Simulation summary

We ran DFT (r2SCAN) on a (110)-oriented Al8Ge surface (space group I4/mmm) (terminated by 3 Al, with 3 Al beneath and, on the other side, Al2Ge-terminated, with 3 Al beneath) and found that its mean specific surface energy is 0.91 J/m^2 and its azimuthally averaged mean surface stress (tensile > 0) is 2.1 N/m.

When a (0001)-oriented zinc metasilicate ilmenite surface (Zn-terminated, with 3 O beneath, from the bulk band edges) is calculated with hybrid DFT (HSE06), the electron affinity χ is 0.9 eV.